rev-vdW-DF2 predicts that the elementary step WOF4* + SiCl3* → WOF3* + SiCl3F* on Si-terminated tetragonal WSi2(112) (remark: further bonds break past the saddle) has a tungsten-fluorine distance in the activated complex (bond being broken) of 2.22 Å, a d(F–Si) at the transition state for the incipient bond of 1.93 Å, a ν_imag of the transition state (magnitude, slab frozen) of 85 1/cm, a q_Bader(ads) at the TS of -0.79 e and a ΔZPE‡ (forward) of -0.03 eV.

rev-vdW-DF2 gives the bond scission of adsorbed WOF4 that gives WOF3* and F* on tungsten (110) a tungsten-fluorine distance in the activated complex (bond being broken) of 2.90 Å, a ν_imag of the transition state (magnitude, slab frozen) of 78 1/cm, a q_Bader(ads) at the TS of -1.66 e and a ΔZPE‡ (forward) of -0.01 eV.